The (10-10) surface plane of Sc₃CuZn₃Si₂ [#189] (11.1 Å thin film) was studied in r2SCAN+D3(BJ), where its N(E) within ~0.2 eV of E_F equals 0.487 states/eV per atom. Within r2SCAN meta-GGA, neutral Ag_{Au} in Au₃Ag₇Al [#143] (33-atom supercell, elemental reference states) is found to have a formation energy E_f of 0.19 eV. The (1 1 0) surface plane of Rh₅Ni [#123] (3.8 Å thin film) was studied in HSE06 hybrid DFT (remark: doubtful: it includes the strain energy of another functional's geometry), where its surface energy γ equals 2.64 J m-2. Within r2SCAN meta-GGA, Zn_{Pd} in Y₂PdGa [#11] (site fraction 1/8) is found to have an a of 5.912 Å, a lattice parameter b of 4.444 Å, a lattice parameter c of 7.640 Å, an avg. dopant–NN distance (9 neighbors) of 3.010 Å and a change in average atomic volume of 0.648 %.